Simulation summary

Formula & Space group & Theory & Volume [Å³ per atom] \\
\hline
NaBiSTe & R3m & GGA-PBEsol & 28 \\